Task: estimate the r2SCAN+rVV10 result for VPtS$_3$Se (space group Pm) (remark: doubtful: the cells may differ in a second way, such as a distortion that only some of them made, so their differences needn't come from the stated change).
Answer: reflectance (589 nm) 41.64 %, refractive index n (λ = 589 nm) 3.891 and optical constant k at λ = 589 nm 1.658

Q: What does AM05 give for the Sc-Ag compound Sc$_2$Ag$_5$ (space group I4/mmm)?
A: The reflectance (589 nm) is 63.95 %, the refractive index n (λ = 589 nm) is 2.051, the optical constant k at λ = 589 nm is 3.667, the refractive index n (λ = 193 nm) is 1.175 and the optical constant k at λ = 193 nm is 1.544.

Q: What does GGA-PBEsol give for the V-Cr compound V$_5$Cr$_3$ (space group P4/mmm) (+2% uniaxial strain along [110]) (remark: doubtful: two programs disagree under PBEsol)?
A: The reflectance (589 nm) is 60.53 %, the refractive index n (λ = 589 nm) is 4.035, the optical constant k at λ = 589 nm is 3.942, the refractive index n (λ = 193 nm) is 0.676 and the optical constant k at λ = 193 nm is 2.293.

When Cu3AsS4 (enargite, Pmn21) at ambient pressure is measured, the refractive index is 3.081 (least principal value).
Q: What does GGA-PBEsol give for Cu3AsS4 (space group I-42m) (at 4.5 GPa)?
A: The reflectance (589 nm) is 31.93 %, the refractive index n (λ = 589 nm) is 3.368, the optical constant k at λ = 589 nm is 0.845, the refractive index n (λ = 193 nm) is 2.370 and the optical constant k at λ = 193 nm is 1.523.